First-principles data

When Ni substituting for Fe in Sc2FeCo3 (R-3m) (1 in 4) is calculated with BEEF-vdW (remark: doubtful: it includes the strain energy of another functional's geometry), the substitutional energy is -0.06 eV.
When TiSiO4 (#109) is calculated with AM05, the me* is 1.91 mₑ.